When the complex formed by Zr on the Al site and the N self-interstitial in wurtzite AlN (charge +1, spin 1/2, about C1 symmetry, nucleus: N with 4 Al at 1.86 to 1.91 Å, 2.79 Å from the atom with the most spin) is calculated with r2SCAN on HSE06 geometries, the quadrupole coupling eQVzz/h of ¹⁴N is -0.41 MHz and the net spin on the atom (in its Voronoi cell) is 0.035 electrons. When the complex formed by C on the N site and interstitial H in h-BN (at the measured lattice, charge -1, spin 1/2, about C3v symmetry, nucleus: N with 3 B at 1.43 to 1.45 Å, 3.02 Å from the atom with the most spin, mean of 6 alike) is calculated with r2SCAN on HSE06 geometries (remark: this charge is never the stable one), the quadrupole coupling eQVzz/h of ¹⁴N is -0.35 MHz and the net spin on the atom (in its Voronoi cell) is 0.000 electrons. When Pd on the Ga site in hexagonal GaN (charge 0, spin 3/2, about C3v symmetry, nucleus: N with 4 Ga at 1.94 to 1.95 Å, 4.92 Å from the atom with the most spin, mean of 6 alike) is calculated with r2SCAN on HSE06 geometries, the quadrupole coupling eQVzz/h of ¹⁴N is -0.09 MHz and the net spin on the atom (in its Voronoi cell) is 0.019 electrons.